Computed values

* a-In-Ga-O (cation ratio In:Ga = 2:1), O atom (bonded to 2 In and 1 Ga; 3.72 Å from the defect) at an O vacancy holding one H (charge -1; as H on metal; the missing O was bonded to 2 In and 2 Ga; nearest metals In at 1.9 Å, Ga at 1.9 Å, Ga at 2.1 Å, In at 2.6 Å and Ga at 3.5 Å): r2SCAN meta-GGA (remark: not checked against measurements; a learned potential made the glass; metals trap two of the electrons, and in HSE06 such forms are almost never as stable as charge +1; without the cell's charged background, about 0.2 eV higher per unit of positive charge; with the core hole its sign may differ) O 1s XPS binding energy shift (initial-state approximation) referenced to the mean of all O sites in the defect-free film -0.60 eV, initial-state ΔBE(O 1s) vs. the same atom without the defect 0.11 eV
* cubic SrTiO3 (Pm-3m) containing 2.1×10²¹ cm⁻³ substitutional Sb on Ti sites (12.5% site fraction), periodic array of neutral dopants, at the undoped r2SCAN lattice, no spin-orbit coupling: HSE06 on r²SCAN geometries (remark: not checked against measurements; forms that distort the whole host were lower; the Fermi level is uncertain) EF − E_CBM 0.356 eV
* isolated Au adatom on Ni(111) under 1.5% biaxial compressive strain: r²SCAN+rVV10 (remark: not checked against measurements) Ea for hopping along the fast-diffusion direction 0.087 eV
* the transition state of the gas-phase ligand exchange MoF5 + SiH3N(CH3)2 → Mo(N(CH3)2)F4 + SiH3F, doublet path: ωB97X-V r_Mo–F (breaking bond) 2.13 Å, order of the breaking molybdenum-fluorine bond from Mayer analysis 0.35, r_Si–N (breaking bond) 2.07 Å, order of the breaking silicon-nitrogen bond from Mayer analysis 0.52, Mo-N distance (forming bond) 2.07 Å, BO_Mayer(Mo–N) of the forming bond 0.74
* bulk GaP (F-43m) in which 3.12% of the phosphorus sites are occupied by silicon (impurity density 7.7×10²⁰ cm⁻³), periodic array of neutral dopants, at the undoped r2SCAN lattice, no spin-orbit coupling: TASK on r²SCAN geometries (remark: not checked against measurements) height of the valence-band maximum (VBM) above the Fermi energy 0.206 eV, Fermi level position below the conduction band minimum 2.439 eV
* reaction Cu(hfac)(cod)* → Cu(CF3C(O)CC(CF3)O)(cod)* + H* on Al-terminated θ-CuAl2(001) precovered with 15.9 Al per nm², 1.83 nm² cell, cod: 1,5-cyclooctadiene, hfac: hexafluoroacetylacetonate: RPBE//rev-vdW-DF2 (remark: the surface itself rearranges) reaction barrier measured from the adsorbed reactant 2.69 eV, TS energy vs. gas-phase reactant 1.83 eV
* monoclinic zirconium dioxide, C-Ca pair (CO–CaZr), charge +4, at a 3-fold site of O, C1 symmetry, local vibrational mode: the 3rd highest of 4, mostly of atoms other than the defect's C: HSE06 at r²SCAN's lattice (remark: its lab check passed, but had no case like this) harmonic frequency 1134 cm-1
* unsupported (010) nanosheet comprising 6 cationic layers of orthorhombic Pca21-HfO2, polar axis c, 2×1 cell, bare, doped with 2 Y for Hf and 1 O vacancy per 53 Å² cell, dopants in the second cation layer at the face with the higher vacuum level before doping: r²SCAN+rVV10 (remark: not checked against measurements) mean change on doping in the bond vectors of cation layer 1, counted from the face with the higher vacuum level before doping 1.03 Å, mean change on doping in the bond vectors of cation layer 2, counted from the face with the higher vacuum level before doping 0.87 Å, mean change on doping in the bond vectors of cation layer 3, counted from the face with the higher vacuum level before doping 0.37 Å, mean change on doping in the bond vectors of cation layer 4, counted from the face with the higher vacuum level before doping 0.12 Å, mean change on doping in the bond vectors of cation layer 5, counted from the face with the higher vacuum level before doping 0.07 Å, mean change on doping in the bond vectors of cation layer 6, counted from the face with the higher vacuum level before doping 0.04 Å
* V_O defect in amorphous In-La oxide, In/La = 5/1, mean over sites: HSE06 hybrid DFT (remark: a learned potential made the glass; probably too shallow; leaves out levels buried in the valence band, so may be too shallow; some of its traps are shallow in r2SCAN, and may ionise in a larger cell) EKS − E_CBM for the filled defect level, q = 0 -1.02 eV
* heterostructure of SiO2 on 4H-SiC with (11-20) substrate orientation, Si vacancy (charge -3; spin moment 1 μB; 3.8 Å into the 4H-SiC from the interface; nearest its centre are C at 2.0 Å, C at 2.1 Å and C at 2.1 Å) in a stack: PBEsol on HSE06 geometries (remark: atoms' shifts narrowly missed their lab check; one small model of the interface) defect-induced initial-state Si 2p core-level shift averaged over 3 atoms at 3.0 Å from the defect centre, 2nd highest of the 4 groups at that distance -1.42 eV, initial-state Si 2p BE shift due to the defect for the atom with the highest of 4 distinct values 3.0 Å from its center -1.26 eV, initial-state Si 2p core-electron binding energy shift (ΔCEBE) induced by the defect on one atom lying 3.1 Å from its centre, the 3rd of 3 classes at that radius from highest to lowest value -1.81 eV, defect-induced initial-state Si 2p core-level shift averaged over 2 atoms at 3.1 Å from the defect centre, 2nd highest of the 3 groups at that distance -1.52 eV, initial-state Si 2p binding-energy shift caused by the defect (mean over 2 atoms 3.1 Å from the defect's centre, the highest in value of 3 sorts there) -1.27 eV, defect-induced initial-state C 1s core-level shift for one atom 3.2 Å from the defect center -1.28 eV
* breaking of the Si-O bond in a cluster model of SiO2, SiF3-OSi(OH)3, on reaction with H3PO4 in the aqueous phase, 4 further explicit waters, etchant at 1 mol/L, associative path: ωB97M-V/SMD//B3LYP-D4 (remark: this method missed its lab check; the vibrations don't confirm a saddle) gas-phase electronic contribution to ΔG‡ at 25 °C -28.9 kJ mol⁻¹, implicit solvation term in ΔG‡ (25 °C) -11.1 kJ mol⁻¹, ZPE contribution to ΔG‡ at 25 °C 13.9 kJ mol⁻¹, thermal enthalpy component of the free energy barrier at 25 °C -6.6 kJ mol⁻¹, entropy correction (-TΔS) to the Gibbs activation energy at 25 °C 73.5 kJ mol⁻¹
* a-InGaZnO (In:Ga:Zn = 1:4:1), Ga atom (bonded to 4 O; 3.57 Å from the defect) at interstitial H (charge +1; as a hydroxyl; nearest metals Ga at 2.3 Å, In at 2.8 Å, Ga at 3.0 Å, Zn at 3.1 Å and Ga at 3.2 Å): LAK on r²SCAN geometries (remark: such values missed their lab check; a learned potential made the glass; includes a lasting rearrangement of the glass) ⁷¹Ga quadrupolar coupling constant C_Q 16.8 MHz